DFT results

Substitutional Ge on the Si site (Ge(Si)) in 4H-SiC (2b site, CN = 4 (C), d_avg = 1.89 Å) was studied in DD-RSH-CAM, where its only stable charge state q equals 0.00 e.